HPbOI, P substituting for O in a sheet, 25% P by r²SCAN (remark: doubtful) => total magnetic moment per cell 0.167 μB, maximum spin magnetic moment on a single atom 0.034 μB
half-Heusler GePdTi, neutral point defect Ge_Ti, 24-site supercell, all Δμ = 0 relative to the elemental phases by HSE06 (remark: doubtful: it includes the strain energy of another functional's geometry) => E_form 2.5 eV